SiH3 adsorbed on Si-terminated tetragonal MoSi2(112) precovered with 3.6 (Cp) per nm², A = 1.65 nm² by r2SCAN+rVV10//rev-vdW-DF2 (remark: the same calculation in rev-vdW-DF2 missed its lab check on clean surfaces; the layer rearranges into a higher form than its reference, and a lower one may exist; the search may have missed a lower arrangement of the layer; the clean surface's cell may differ in width) → change in E_ads with respect to the pristine surface (positive = less strongly bound) 0.45 eV